Computed values

Compound; Symmetry; Method; Remark; Electronic thermal conductivity by Wiedemann Franz at 300 K (r2SCAN) [W/(m K)]; Bulk over shear modulus; Longitudinal sound speed [km/s]; Transverse sound speed [km/s]; Mean sound speed [km/s]; Debye temperature [K]; Minimum lattice thermal conductivity [W/(m K)]
Ba2IrCu; R3m; r²SCAN+rVV10; metallic, and in good metals electrons carry most of the heat; 34; 3.28; 2.33; 1.09; 1.22; 112; 0.24